Simulation summary

When IrPt₃Ge₄ (space group No. 6) is calculated with DFT-r2SCAN, the electrons per atom (filled shells, Ir 5d) is 8.1, the band centre from the Fermi level (filled shells, Ir 5d) is -3.41 eV, the electrons per atom (filled shells, Pt 5d) is 8.9, the band centre from the Fermi level (filled shells, Pt 5d) is -4.33 eV, the electrons per atom (filled shells, Ge 4s) is 1.5 and the band centre from the Fermi level (filled shells, Ge 4s) is -9.57 eV.

We ran r²SCAN+rVV10 on MnC6N2H4Br2 (space group P21) and found that its electrons per atom (filled shells, Mn 3d) is 5.2, its band centre from the valence band top (filled shells, Mn 3d) is -2.24 eV, its electrons per atom (filled shells, C 2p) is 2.4, its band centre from the valence band top (filled shells, C 2p) is -6.05 eV, its electrons per atom (filled shells, N 2p) is 3.4 and its band centre from the valence band top (filled shells, N 2p) is -5.37 eV.

We ran DFT-r2SCAN on Ca₃Zn₃Ga (space group No. 12) and found that its electrons per atom (filled shells, Zn 3d) is 10, its band centre from the Fermi level (filled shells, Zn 3d) is -7.34 eV, its electrons per atom (filled shells, Ga 4s) is 1.7, its band centre from the Fermi level (filled shells, Ga 4s) is -6.13 eV, its electrons per atom (filled shells, Ga 4p) is 3.6 and its band centre from the Fermi level (filled shells, Ga 4p) is -2.00 eV.

When Ba3CaPd2 (space group C2/m) is calculated with r²SCAN+rVV10, the electrons per atom (filled shells, Ba 5p) is 6.0, the band centre from the Fermi level (filled shells, Ba 5p) is -14.20 eV, the electrons per atom (filled shells, Pd 4d) is 9.7 and the band centre from the Fermi level (filled shells, Pd 4d) is -3.01 eV.

We ran DFT-r2SCAN on Rh₅PdSn₃ (space group No. 193) and found that its electrons per atom (filled shells, Rh 4d) is 8.4, its band centre from the Fermi level (filled shells, Rh 4d) is -2.37 eV, its electrons per atom (filled shells, Pd 4d) is 9.4, its band centre from the Fermi level (filled shells, Pd 4d) is -2.66 eV, its electrons per atom (filled shells, Sn 5s) is 1.3 and its band centre from the Fermi level (filled shells, Sn 5s) is -8.31 eV.

We ran DFT-r2SCAN on Y₄PdAl (space group No. 15) and found that its electrons per atom (filled shells, Y 4d) is 2.0, its band centre from the Fermi level (filled shells, Y 4d) is -1.39 eV, its electrons per atom (filled shells, Pd 4d) is 9.2, its band centre from the Fermi level (filled shells, Pd 4d) is -3.70 eV, its electrons per atom (filled shells, Al 3p) is 2.6 and its band centre from the Fermi level (filled shells, Al 3p) is -1.49 eV.

When Ba3InTe2O9 (space group P-3m1) is calculated with DFT-r2SCAN, the electrons per atom (filled shells, Te 5s) is 1.4, the band centre from the Fermi level (filled shells, Te 5s) is -9.52 eV, the electrons per atom (filled shells, Te 5p) is 1.6, the band centre from the Fermi level (filled shells, Te 5p) is -7.03 eV, the electrons per atom (filled shells, O 2p) is 5.0 and the band centre from the Fermi level (filled shells, O 2p) is -4.30 eV.

When ordered Ga₀.₈₇₅Al₀.₁₂₅ (space group No. 225) is calculated with DFT-r2SCAN, the electrons per atom (filled shells, Ga 4s) is 1.2, the band centre from the Fermi level (filled shells, Ga 4s) is -5.26 eV, the electrons per atom (filled shells, Ga 4p) is 1.8, the band centre from the Fermi level (filled shells, Ga 4p) is -4.58 eV, the electrons per atom (filled shells, Al 3p) is 1.7 and the band centre from the Fermi level (filled shells, Al 3p) is -4.87 eV.

We ran DFT-r2SCAN on ScHf₃Co₄ (space group No. 47) and found that its electrons per atom (filled shells, Sc 3d) is 1.9, its band centre from the Fermi level (filled shells, Sc 3d) is -2.05 eV, its electrons per atom (filled shells, Hf 5d) is 3.2, its band centre from the Fermi level (filled shells, Hf 5d) is -2.53 eV, its electrons per atom (filled shells, Co 3d) is 7.8 and its band centre from the Fermi level (filled shells, Co 3d) is -2.29 eV.

We ran r²SCAN+U on Cs₂CrPu₃O₁₂ (space group No. 12) and found that its electrons per atom (filled shells, Pu 5f) is 4.7, its band centre from the valence band top (filled shells, Pu 5f) is -2.18 eV, its electrons per atom (filled shells, O 2p) is 4.5 and its band centre from the valence band top (filled shells, O 2p) is -2.85 eV.

We ran r²SCAN+U on Ba₃Mn₂HfO₉ (space group No. 194) and found that its electrons per atom (filled shells, O 2p) is 5.1 and its band centre from the valence band top (filled shells, O 2p) is -2.06 eV.

We ran r²SCAN+rVV10 on K₃Tm₃ZrS₈ (space group No. 166) and found that its electrons per atom (filled shells, K 3p) is 6.0, its band centre from the valence band top (filled shells, K 3p) is -12.86 eV, its electrons per atom (filled shells, Tm 5d) is 1.8, its electrons per atom (filled shells, Zr 4d) is 2.5, its electrons per atom (filled shells, S 3p) is 4.9 and its band centre from the valence band top (filled shells, S 3p) is -1.71 eV.

When Ni(H₂PO₂)₂·6H₂O (space group No. 15) is calculated with r²SCAN+rVV10, the electrons per atom (filled shells, O 2p) is 5.1 and the band centre from the valence band top (filled shells, O 2p) is -4.11 eV.

When BaSrPdSi3 (space group Fmmm) is calculated with DFT-r2SCAN, the electrons per atom (filled shells, Ba 5p) is 6.0, the band centre from the Fermi level (filled shells, Ba 5p) is -13.30 eV, the electrons per atom (filled shells, Pd 4d) is 9.4, the band centre from the Fermi level (filled shells, Pd 4d) is -3.05 eV, the electrons per atom (filled shells, Si 3p) is 3.3 and the band centre from the Fermi level (filled shells, Si 3p) is -2.61 eV.

We ran DFT-r2SCAN on Au₅SnGe (space group No. 123) and found that its electrons per atom (filled shells, Au 5d) is 9.7, its band centre from the Fermi level (filled shells, Au 5d) is -4.61 eV, its electrons per atom (filled shells, Sn 5s) is 1.7, its band centre from the Fermi level (filled shells, Sn 5s) is -7.00 eV, its electrons per atom (filled shells, Sn 5p) is 2.8 and its band centre from the Fermi level (filled shells, Sn 5p) is -3.96 eV.

When Ca₂Au₅Si (space group No. 107) is calculated with DFT-r2SCAN, the electrons per atom (filled shells, Au 5d) is 9.7, the band centre from the Fermi level (filled shells, Au 5d) is -4.89 eV, the electrons per atom (filled shells, Si 3p) is 3.3 and the band centre from the Fermi level (filled shells, Si 3p) is -4.23 eV.

When Cd3Bi2Br2 (space group P-1) is calculated with r²SCAN+rVV10, the electrons per atom (filled shells, Cd 4d) is 10, the band centre from the valence band top (filled shells, Cd 4d) is -8.96 eV, the electrons per atom (filled shells, Bi 6s) is 1.9, the band centre from the valence band top (filled shells, Bi 6s) is -10.63 eV, the electrons per atom (filled shells, Bi 6p) is 3.8 and the band centre from the valence band top (filled shells, Bi 6p) is -2.05 eV.

When Y₄CoAg₃ (space group No. 123) is calculated with DFT-r2SCAN, the electrons per atom (filled shells, Y 4d) is 2.2, the band centre from the Fermi level (filled shells, Y 4d) is -1.80 eV, the electrons per atom (filled shells, Co 3d) is 7.8, the band centre from the Fermi level (filled shells, Co 3d) is -1.90 eV, the electrons per atom (filled shells, Ag 4d) is 9.7 and the band centre from the Fermi level (filled shells, Ag 4d) is -5.25 eV.

We ran DFT-r2SCAN on Pd₅BiSe (space group No. 123) and found that its electrons per atom (filled shells, Se 4p) is 4.2 and its band centre from the Fermi level (filled shells, Se 4p) is -5.61 eV.

When TaCoAl₂ (space group No. 123) is calculated with DFT-r2SCAN, the electrons per atom (filled shells, Ta 5d) is 4.2, the band centre from the Fermi level (filled shells, Ta 5d) is -2.41 eV, the electrons per atom (filled shells, Co 3d) is 8.1, the band centre from the Fermi level (filled shells, Co 3d) is -2.01 eV, the electrons per atom (filled shells, Al 3p) is 2.3 and the band centre from the Fermi level (filled shells, Al 3p) is -4.07 eV.

We ran DFT-r2SCAN on Pd₄Au₅Ga (space group No. 12) and found that its electrons per atom (filled shells, Pd 4d) is 9.4, its band centre from the Fermi level (filled shells, Pd 4d) is -2.52 eV, its electrons per atom (filled shells, Au 5d) is 9.7, its band centre from the Fermi level (filled shells, Au 5d) is -4.20 eV, its electrons per atom (filled shells, Ga 4s) is 1.3 and its band centre from the Fermi level (filled shells, Ga 4s) is -6.83 eV.

We ran DFT-r2SCAN on BaAg3Au (space group I4mm) and found that its electrons per atom (filled shells, Ba 5p) is 6.0, its band centre from the Fermi level (filled shells, Ba 5p) is -14.02 eV, its electrons per atom (filled shells, Ag 4d) is 9.9, its band centre from the Fermi level (filled shells, Ag 4d) is -4.76 eV, its electrons per atom (filled shells, Au 5d) is 9.8 and its band centre from the Fermi level (filled shells, Au 5d) is -4.49 eV.

When Ba₄BiSbO (space group No. 63) is calculated with r²SCAN+rVV10, the electrons per atom (filled shells, Sb 5s) is 1.8, the band centre from the valence band top (filled shells, Sb 5s) is -7.88 eV, the electrons per atom (filled shells, Sb 5p) is 4.9, the band centre from the valence band top (filled shells, Sb 5p) is -1.08 eV, the electrons per atom (filled shells, O 2p) is 5.3 and the band centre from the valence band top (filled shells, O 2p) is -2.81 eV.

When K₂MgHf₂Te₆ (space group No. 12) is calculated with r²SCAN+rVV10, the electrons per atom (filled shells, K 3p) is 6.0, the band centre from the valence band top (filled shells, K 3p) is -14.43 eV, the electrons per atom (filled shells, Hf 5d) is 2.7, the electrons per atom (filled shells, Te 5s) is 1.8, the band centre from the valence band top (filled shells, Te 5s) is -10.78 eV and the electrons per atom (filled shells, Te 5p) is 4.8.